Calculated properties

[HSE06-D3(BJ)//r2SCAN+rVV10] hydroxylated (101) face of α-cristobalite (SiO2) bearing 4.9 Q³ silanols per nm², etch step (*O)3SiBr + H2O(g) → (*O)2SiBr(OH) + *OH (H2O breaking the Si-O back bond), 1.63 nm² supercell: calculated pre-reaction bandgap of the thin slab with surface states = 7.19 eV, slab HOMO energy vs. vacuum before the reaction step = -8.63 eV, slab conduction band minimum (CBM) including surface states, relative to vacuum, before reaction = -1.44 eV, calculated thin-slab energy gap with the products still on the surface, taking surface states into account = 7.18 eV
[HSE06-D3(BJ)//r2SCAN+rVV10] Si(110):H (1 H per top Si), etch step (*Si)(*SiH)2SiF + HCl(g) → (*SiH)2SiClF + *SiH (HCl breaking the Si-Si back bond), 1.25 nm² supercell (remark: its k-points omit Γ, so the gap may be too wide): calculated pre-reaction bandgap of the thin slab with surface states = 2.51 eV, slab HOMO energy vs. vacuum before the reaction step = -5.70 eV, slab conduction band minimum (CBM) including surface states, relative to vacuum, before reaction = -3.18 eV, calculated band gap of the thin slab at the transition state, including surface states = 2.32 eV, calculated thin-slab energy gap with the products still on the surface, taking surface states into account = 2.54 eV
[HSE06-D3(BJ)//r2SCAN+rVV10] pristine (10-10) facet of β-phase Si3N4, etch step HBr(g) → Br (on 1 Si) + H (on 1 N) (HBr splitting its H-Br bond, starting over Si and N), 1.32 nm² supercell (remark: the product has a lower form): calculated thin-slab energy gap with the products still on the surface, taking surface states into account = 2.78 eV